Zn2SiO4 [Pbca], interstitial H by derived from HSE06, and from the study of a defect (r²SCAN, against HSE06's band edges) => H⁺ formation energy at the hydrogen donor level 1.92 eV
BaO9Si4 [P-6c2], H in an interstitial position (H(i)) by derived from HSE06, and from the study of a defect (r²SCAN, against HSE06's band edges) => H⁺ formation energy at the hydrogen donor level 2.52 eV
Cs3O4Ta [Pnma], H in an interstitial position (H(i)) by derived from HSE06, and from the study of a defect (r²SCAN, against HSE06's band edges) => H⁺ formation energy at the hydrogen donor level 1.46 eV
FO4Sc3 [Cmc21], H in an interstitial position (H(i)) by derived from HSE06, and from the study of a defect (r²SCAN, against HSE06's band edges) => H⁺ formation energy at the hydrogen donor level 1.64 eV
kotoite-type cadmium orthoborate, H in an interstitial position (H(i)) by derived from HSE06, and from the study of a defect (r²SCAN, against HSE06's band edges) => H⁺ formation energy at the hydrogen donor level 1.81 eV
Ga2O7Ti2 [C2/c], H in an interstitial position (H(i)) by derived from HSE06, and from the study of a defect (r²SCAN, against HSE06's band edges, with one trapped carrier's self-interaction removed), and from the study of a defect (r²SCAN, against HSE06's band edges) => H⁺ formation energy at the hydrogen donor level 1.18 eV
GaLiO13Sn2Ta2Zr [C2221], H in an interstitial position (H(i)) by derived from HSE06, and from the study of a defect (r²SCAN, against HSE06's band edges) => H⁺ formation energy at the hydrogen donor level 1.84 eV
BaO7Si3 [P21], H in an interstitial position (H(i)) by derived from HSE06, and from the study of a defect (r²SCAN, against HSE06's band edges) => H⁺ formation energy at the hydrogen donor level 1.87 eV
β-Ga2O3 [C2/m], interstitial H by derived from HSE06, and from a hydrogen-like model (on r²SCAN's band mass), and from the study of a defect (r²SCAN, against HSE06's band edges) => H⁺ formation energy at the hydrogen donor level 1.96 eV
LaVO4 [P21/c], interstitial H by derived from HSE06, and from the study of a defect (r²SCAN, against HSE06's band edges) => H⁺ formation energy at the hydrogen donor level 1.44 eV
N-phase sodium niobium oxide, H in an interstitial position (H(i)) by derived from HSE06, and from the study of a defect (r²SCAN, against HSE06's band edges) => H⁺ formation energy at the hydrogen donor level 1.83 eV
O12Si5Ti [C2], H in an interstitial position (H(i)) by derived from HSE06, and from the study of a defect (r²SCAN, against HSE06's band edges) => H⁺ formation energy at the hydrogen donor level 2.19 eV
beta-trilithium vanadate, H in an interstitial position (H(i)) by derived from HSE06, and from the study of a defect (r²SCAN, against HSE06's band edges) => H⁺ formation energy at the hydrogen donor level 2.07 eV
α-lanthanum metaborate, H in an interstitial position (H(i)) by derived from HSE06, and from the study of a defect (r²SCAN, against HSE06's band edges) => H⁺ formation energy at the hydrogen donor level 1.80 eV
Bi25O40V [C2], H in an interstitial position (H(i)) by derived from HSE06, and from the study of a defect (r²SCAN, against HSE06's band edges) => H⁺ formation energy at the hydrogen donor level 0.90 eV
La3O6Sc [R-3], H in an interstitial position (H(i)) by derived from HSE06, and from the study of a defect (r²SCAN, against HSE06's band edges) => H⁺ formation energy at the hydrogen donor level 1.52 eV